Computed values

Task: estimate the SevenNet-l3i5 (machine-learned potential) result for Cu2PbO3 (Pmmn, #59).
Answer: polycrystalline shear modulus in the Voigt-Reuss-Hill approximation 15.82 GPa, Hill Young's modulus EH 40.60 GPa, Γ-point frequency of the computational cell's topmost phonon branch 570.2 cm-1, Poisson's ratio νH in the Hill approximation 0.283, polycrystalline longitudinal sound velocity 2.794 km/s and transverse wave speed cT in a polycrystalline solid 1.536 km/s

Task: estimate the SevenNet-0+D3(BJ) (machine-learned potential) result for NbSeSH (R3m) (2 + 2 superlattice).
Answer: polycrystalline shear modulus in the Voigt-Reuss-Hill approximation 19.61 GPa, Hill Young's modulus EH 54.02 GPa, C11 206.6 GPa, C12 162.1 GPa, C13 18.30 GPa and C33 58.54 GPa